DFT results

When Co4As2P2SeS3 (space group P1) is calculated with LDA (remark: doubtful: it includes the strain energy of another functional's geometry), the energy of mixing ΔE_mix (reference states: Co4P4SeS3 and Co4As4SeS3, both in space group R3) is 3.028 meV/atom.